Computed values

hydroxylated monoclinic HfO2(-111), with 2.3 terminal OH and 2.3 bridging OH per nm², surface Hf atom (bonded to 6 O, and to O of the adsorbate; 1.6 Å below the adsorbate-free surface's top heavy atom; one of 2 alike) beside intact adsorbed Si(nPr)(OMe)3, coverage 0.76 per nm² | r2SCAN on r2SCAN+rVV10 geometries | Hf Bader charge (ground state) 2.66 e | Hf Bader charge (core-hole state, incl. hole charge) 2.81 e | initial-state ΔBE(Hf 4f7/2) range across like atoms (max − min) 0.10 eV